Task: estimate the r²SCAN+rVV10 result for trigonal Ba1 Ca1 Cd1 Cl6 [P-31c].
Answer: energy separation ΔE to the next valence band 0.00 eV

Q: What does r2SCAN give for RbKPtP2 [Cmcm]?
A: The r2SCAN gap without SOC is 0.67 eV.

Q: What does HSE06 give for monoclinic Dy1 Pr1 Rb2 Te4 [P2/m] (remark: 4f levels left out)?
A: The calculated Eg^dir is 1.89 eV, the calculated SOC-corrected band gap is 1.60 eV and the calculated minimum vertical band gap in the presence of SOC is 1.60 eV.

Task: estimate the r²SCAN shifted to the HSE06 gap result for Ra2NpO2(PO4)2 [C2/m].
Answer: direct absorption onset at α = 1 μm⁻¹ 4.41 eV, calculated optical absorption onset relative to Eg 0.72 eV, direct absorption onset at α = 10 μm⁻¹ 4.69 eV, direct optical absorption coefficient α at λ = 589 nm 0.00 per μm and ideal solar conversion efficiency of a 0.5 micron thick PV cell without phonon-assisted absorption 0.0 %

Q: What does r2SCAN give for orthorhombic O2 Sr1 Zn1 [Pna21]?
A: The bulk modulus B0 is 91 GPa.

Q: What does r²SCAN + SOC give for monoclinic Br2 F1 K1 Sn1 [P21/m]?
A: The valence-band spin splitting Δv is 0.00 meV, the k-linear spin-splitting coefficient of the valence band is 0.00 eV Å, the spin splitting of the conduction band is 0.00 meV and the conduction band spin splitting parameter αc is 0.00 eV Å.

Q: What does r2SCAN give for cubic Ga1 Mn1 Nb1 Rh1 [F-43m]?
A: The interband ε2 at 0.5 eV is 49, the interband ε2 at 0.75 eV is 37, the interband ε2 at 1 eV is 32, the interband ε2 at 1.25 eV is 27, the interband ε2 at 1.5 eV is 23 and the interband ε2 at 2 eV is 31.

Q: What does r2SCAN give for tetragonal Ga3 La1 Sc2 [P4/mmm]?
A: The N(EF) is 0.44 per eV per atom.

Task: estimate the r2SCAN result for Co4GaAl3 [Pmmm].
Answer: EFG tensor eigenvalue Vzz for Ga 0.57 ×10²¹ V/m², gallium electric field gradient (EFG) asymmetry parameter 0.25, magnitude of CQ(Ga) 2.36 MHz and highest Ga NQR frequency 1.19 MHz

Q: What does r²SCAN+U give for monoclinic Ag1 Cl6 K2 Pu1 [P21/c]?
A: The magnetic moment is 0.50 μB per atom.

Task: estimate the r2SCAN result for rhombohedral Pt3 Ti2 Zn2 [R-3m].
Answer: EFG tensor eigenvalue Vzz for Ti 6.90 ×10²¹ V/m², titanium electric field gradient (EFG) asymmetry parameter 0.00, magnitude of CQ(Ti) 41.2 MHz, highest Ti NQR frequency 8.83 MHz, EFG tensor eigenvalue Vzz for Zn -5.72 ×10²¹ V/m² and zinc electric field gradient (EFG) asymmetry parameter 0.00

Q: What does r²SCAN+U shifted to the HSE06 gap give for FeNbO4 [Pnc2]?
A: The direct absorption onset at α = 1 μm⁻¹ is 3.71 eV, the calculated optical absorption onset relative to Eg is 0.09 eV, the direct absorption onset at α = 10 μm⁻¹ is 3.96 eV, the direct optical absorption coefficient α at λ = 589 nm is 0.00 per μm and the ideal solar conversion efficiency of a 0.5 micron thick PV cell without phonon-assisted absorption is 0.5 %.

Q: What does r2SCAN give for Y3Mg3Pd2Pt [P-62m]?
A: The Y-4d N(EF) per eV per Y atom is 1.25, the Pd-4d N(EF) per eV per Pd atom is 0.13 and the Pt-5d N(EF) per eV per Pt atom is 0.18.

Task: estimate the r2SCAN result for PdPt6Cu [P4/mmm].
Answer: dNN(Pt–Cu) 2.72 Å, closest Pt–Pt contact distance 2.72 Å and dNN(Pd–Pt) 2.75 Å

Task: estimate the r2SCAN result for rhombohedral Ca1 Ir9 Y2 [R-3m].
Answer: closest Ir–Ir contact distance 2.61 Å, dNN(Y–Ir) 3.03 Å and dNN(Ca–Ir) 3.05 Å

Q: What does r²SCAN+rVV10 give for monoclinic Sn5 Te7 [C2/m]?
A: The formation energy is -0.20 eV per atom.

Task: estimate the HSE06 result for tetragonal As2 Sn1 Zn1 [P-4m2].
Answer: calculated Eg^dir 0.53 eV, calculated SOC-corrected band gap 0.41 eV and calculated minimum vertical band gap in the presence of SOC 0.41 eV
In the lab, As2 Sn1 Zn1 (I-42d) shows a band gap of 0.7 eV and a band gap of 0.67 eV.

Q: What does r²SCAN+rVV10 shifted to the HSE06 gap give for low-temperature GeS2 [Fdd2]?
A: The direct absorption onset at α = 1 μm⁻¹ is 3.62 eV, the calculated optical absorption onset relative to Eg is 0.09 eV, the direct absorption onset at α = 10 μm⁻¹ is 3.98 eV, the direct optical absorption coefficient α at λ = 589 nm is 0.00 per μm and the ideal solar conversion efficiency of a 0.5 micron thick PV cell without phonon-assisted absorption is 0.8 %.

Task: estimate the r2SCAN result for MgNiRh2 [I-4m2].
Answer: Ni 3d orbital occupancy per atom 8.9, occupied Ni 3d band centre relative to EF -1.77 eV, Rh 4d orbital occupancy per atom 8.5 and occupied Rh 4d band centre relative to EF -2.79 eV

Task: estimate the r2SCAN result for monoclinic Ir1 Rh3 Zn1 [C2/m].
Answer: D(EF) with spin-orbit interaction 1.00 per eV per atom and atomization energy per atom with SOC 4.84 eV per atom

Q: What does r2SCAN give for tetragonal Au4 Mg2 Pd1 Zn1 [P4/mmm]?
A: The cell volume per atom is 16.5 Å³/atom.

Task: estimate the r2SCAN result for monoclinic Cl4 Gd2 S1 [C2/c].
Answer: DOS-weighted average of E − E_VBM over occupied Cl 3p states -2.35 eV

Task: estimate the r²SCAN+U result for monoclinic Br4 I1 Na1 U1 [C2/m].
Answer: magnetic moment 0.00 μB per atom

Q: What does r²SCAN+rVV10 give for hexagonal Au1 Rb1 Te1 [P63/mmc]?
A: The N(EF) is 0.020 per eV per atom.